1. W$_2$CoNiAl$_4$ (P4mm): PBEsol bulk modulus 195 GPa